First-principles data

Calculations on Hf$_2$ZrCu$_4$Si$_4$ (No. 71) with DFT (r2SCAN) yield a unscreened plasma energy of free electrons of 3.60 eV, a least unscreened plasma energy over polarisations of 3.34 eV, a lowest plasmon of 17.92 eV, a sunlight absorbed by an opaque piece of 49 %, a daylight through a 10 nm film of 20 % and a width of hyperbolic range of 0.00 eV.
With DFT (r2SCAN), we obtain for HfNi2Pd (P4/mmm) a states at the Fermi level per eV per atom of its element (Hf 5d) of 0.12, a states at the Fermi level per eV per atom of its element (Ni 3d) of 0.18 and a states at the Fermi level per eV per atom of its element (Pd 4d) of 0.020.
Calculations on Hf$_3$Cu$_2$Al$_4$ (No. 12) with DFT (r2SCAN) yield an interband ε2 (0.5 eV) of 37, an interband ε2 (0.75 eV) of 29, an interband ε2 (1 eV) of 27, an interband ε2 (1.25 eV) of 24, an interband ε2 (1.5 eV) of 20 and an interband ε2 (2 eV) of 17.
With DFT (r2SCAN), we obtain for Au$_4$In$_3$Ge (No. 25) an electrons per atom (filled shells, Au 5d) of 9.6, a band centre from the Fermi level (filled shells, Au 5d) of -4.99 eV, an electrons per atom (filled shells, In 5s) of 1.4, a band centre from the Fermi level (filled shells, In 5s) of -5.33 eV, an electrons per atom (filled shells, In 5p) of 2.0 and a band centre from the Fermi level (filled shells, In 5p) of -4.01 eV.